{"formula": "reactant complex of the gas-phase oxidative addition MoHCp(CO)2 + SiH2Cl2 → MoH(SiH2Cl)CpCl(CO)2", "case": "S = 0", "xc": "ωB97X-D3(BJ)", "silicon–chlorine distance for the bond that the reaction cleaves [Å]": 2.09, "Mayer bond order (MBO) of the Si–Cl bond cleaved during the reaction": 1.08, "separation of the molybdenum and silicon atoms between which the reaction forms a bond [Å]": 2.46, "bond order (Mayer) of the Mo–Si bond formed on going from reactants to products": 0.74, "separation of the molybdenum and chlorine atoms between which the reaction forms a bond [Å]": 3.76, "bond order (Mayer) of the Mo–Cl bond formed on going from reactants to products": 0.04}